Computed values

| crystal | case | method | remark | tr(ε_∞)/3 |
|---|---|---|---|---|
| P21/c-phase Hf0.5Zr0.5O2 with 6.25% of cation sites La, 6.25% of cation sites Y and 3.12% of O sites vacant to compensate charge | stress-free, one quasi-random Hf14Zr14La2Y2O62 cell | LDA | not checked against measurements | 5.05 |
| polar Pca2₁ HfO2 with cation-site fractions of 6.25% Mg and 6.25% Mo | stress-free, one quasi-random Hf28Mg2Mo2O64 cell | PBEsol | not checked against measurements | 5.38 |
| tetragonal P42/nmc HfO2 with Sr and Nb substituting 6.25% and 12.5% of the cations, respectively | stress-free, one quasi-random Hf26Nb4Sr2O64 cell | LDA | not checked against measurements; the tetragonal cell is distorted, and is tetragonal only on average | 5.27 |
| monoclinic Hf0.5Zr0.5O2, space group P21/c, with Sc on 9.38% and V on 9.38% of cation sites | stress-free, one quasi-random Hf13Zr13Sc3V3O64 cell | r²SCAN | not checked against measurements | 4.98 |
| monoclinic (P21/c) HfO2 with Y on 6.25% of the cation sites and Mo on 3.12% of the cation sites | stress-free, one quasi-random Hf29Y2MoO64 cell | r²SCAN | not checked against measurements | 4.64 |
| tetragonal (P42/nmc) HfO2 with La on 12.5% of the cation sites and Mo on 6.25% of the cation sites | stress-free, one quasi-random Hf26La4Mo2O64 cell | r²SCAN+rVV10 | not checked against measurements; the tetragonal cell is distorted, and is tetragonal only on average | 4.81 |
| polar orthorhombic (Pca21) ZrO2 with Si on 3.12% of the cation sites and Ti on 3.12% of the cation sites | stress-free, one quasi-random Zr30SiTiO64 cell | r²SCAN+rVV10 | not checked against measurements; the polar phase is strongly distorted | 5.02 |
| tetragonal P42/nmc Hf0.5Zr0.5O2 co-doped with Ta on 12.5% of cation sites and N on 6.25% of anion sites | stress-free, one quasi-random Hf14Zr14Ta4O60N4 cell | HSE06 | not checked against measurements; the tetragonal cell is distorted, and is tetragonal only on average | 4.83 |
| polar orthorhombic (Pca21) ZrO2 with S on 1.56% of the anion sites | stress-free, Zr32O63S cell | r²SCAN+rVV10 | not checked against measurements | 5.17 |
| monoclinic (P21/c) HfO2 with Ba on 3.12% of the cation sites and W on 3.12% of the cation sites | stress-free, one quasi-random Hf30BaWO64 cell | HSE06 | not checked against measurements | 4.32 |
| Ag-doped monoclinic HfO2 (P21/c) with Ag on 6.25% of cation sites and charge-compensating vacancies on 4.69% of O sites | stress-free, one quasi-random Hf30Ag2O61 cell | r²SCAN+rVV10 | not checked against measurements | 4.58 |
| polar orthorhombic HfO2 (space group 29) with cation-site Ho at 12.5% and compensating O vacancies on 3.12% of the O sublattice | stress-free, one quasi-random Hf28Ho4O62 cell | r²SCAN | not checked against measurements | 4.58 |